First-principles data

formula  space group  functional  me* [m₀]  expt.
Cs4Rb2Zn2O5  C2/m  r²SCAN  0.41  -
As1 Br1 Ca1 Sr1  R3m, #160  r2SCAN+rVV10  0.45  -
Co1 Li2 O8 Sn3  R-3m, #166  r2SCAN+U  0.39  -
Ce4 O10 Th1  I4/m, #87  r²SCAN  18.00  -
K2 Np1 O6 Sc2  C2/m, #12  r²SCAN  5.80  -
C6H11ClNO2Rh  P-1  r2SCAN+rVV10  7.50  -
Ce2 Na2 S6 U1  C2/m, #12  r2SCAN+rVV10  5.20  -
In6 O12 Re1  R-3, #148  r²SCAN  3.90  -
ZnVP2O7  P-1  r2SCAN+U  0.54  -
Ga1 In1 O4 Zn1  Cmcm, #63  r²SCAN  0.23  Ga1 In1 O4 Zn1 (amorphous): electron mass 0.34 m_e
O2 Si1  C2/m, #12  r²SCAN  0.62  O2 Si1 (amorphous): electron mass 0.5 m_e (film, tunnelling effective mass, thermally grown thin oxide, Fowler-Nordheim tunnelling)
Au1 Rh1 Se2  R-3m, #166  r²SCAN  0.30  -
ordered Hg0.4Cd0.6Se0.2S0.8  I-4m2, #119  r2SCAN+rVV10  0.09  -
ordered Mg0.8Cd0.2S  I-4m2, #119  r²SCAN  0.30  -
O12 P4 Sb1  P-1, #2  r²SCAN  2.40  -
C6H10Br2HgN2S4  P-1, #2  r2SCAN+rVV10  5.10  -